Computed values

r2SCAN meta-GGA run on AlB2Ir2Ti2 in #65 finished: enthalpy of formation = -1.05 eV atom⁻¹
rev-vdW-DF2 run on GaBr3Cl6 in R32 finished: ρ = 2.73 g/cm³, decomposition energy ΔE_d (compound minus competing phases) = 117 meV atom⁻¹
r2SCAN meta-GGA run on HfPd2Tl in #225 finished: enthalpy of formation = -0.49 eV atom⁻¹
r2SCAN, with a core hole run on HfVNiRh5 in P4/mmm, element: Ni finished: average Ni 2p3/2 binding energy (core-hole method) = 852.27 eV, largest Ni 2p3/2 core-level shift between any two sites = 0.00 eV